Computed values

| compound | symmetry | theory | net moment [μB/atom] |
|---|---|---|---|
| LaRuBiO6 | P312 | DFT (r2SCAN) | 0.22 |
| double perovskite Ba2ErBiO6 | - | LDA+U | 0.30 |